Calculated properties

GaCu3Sr4 (Pmm2), Sn-on-Cu substitution (Sn_Cu) (site 2 of 3), 1 out of 12; SevenNet-l3i5 (machine-learned potential); substitution energy -1.25 eV
palladium silicide (P31m), Cd-on-Pd substitution (Cd_Pd) (11-fold site), 1 out of 18; PBEsol; substitution energy 1.15 eV
Sc3GeTe2 (C2/c), Si-on-Ge substitution (Si_Ge), 1 out of 6; PBEsol; substitution energy 0.31 eV
SnMo3S4Se4 (P3m1), As-on-S substitution (As_S) (site 2 of 4), 1 out of 12; LDA (remark: doubtful: it includes the strain energy of another functional's geometry); substitution energy 1.68 eV
LaAu3In4 (P4/mmm), Cd substituting for Au (5-fold site), 1 in 12; r2SCAN; substitution energy 0.75 eV
Ag2RhMg3 (P4/mmm), In-on-Mg substitution (In_Mg) (13-fold site), 1 out of 12; r2SCAN; substitution energy -0.13 eV
Al2Ti (C2/m), Cd-on-Ti substitution (Cd_Ti), 1 out of 18; r2SCAN; substitution energy 2.47 eV
Ni9NbSi2 (P4/mmm), Ge-on-Si substitution (Ge_Si), 1 out of 8; PBEsol; substitution energy 0.69 eV